compound & space group & case & theory & remark & result \\
\hline
GaSb-I & - & Sb vacancy (V_Sb), charge +1, atom: Sb with 4 Ga at 2.61 to 2.69 Å, 4.4 Å from the defect & PBEsol ΔSCF on r2SCAN geometries & such values missed their lab check, which had only other elements; one k-point can split like atoms by about 0.3 eV & core-level Sb 3d binding-energy shift (relative to the perfect crystal) 0.24 eV \\
argutite (GeO₂) & - & Sb–Ga complex (Sb_Ge–Ga_Ge), charge 0, atom: Sb with 6 O at 1.93 to 1.97 Å, part of the defect & PBEsol ΔSCF on r2SCAN geometries & such values missed their lab check, which had only other elements & core-level Sb 3d binding-energy shift (relative to Sb on Ge's site at charge +1) -0.45 eV \\
zinc-blende Si₀.₅Ge₀.₅ & No. 216 & Sn–Sb complex (Sn_Ge–Sb_Si), an ordered alloy, charge +1, atom: Sb with 3 Ge at 2.60 Å and 1 Sn at 2.75 Å, part of the defect & HSE06 ΔSCF on r2SCAN geometries & such values missed their lab check, which had only other elements; one k-point can split like atoms by about 0.3 eV & core-level Sb 3d binding-energy shift (relative to Sb on Si's site at charge +1) -0.11 eV \\